First-principles data

compound  space group  functional  highest polar longitudinal optical phonon frequency [cm⁻¹]
Ruddlesden–Popper NaNdTiO₄  #129  r2SCAN  913
Ba₃Sn₂S₇  #14  r2SCAN and r2SCAN+rVV10  416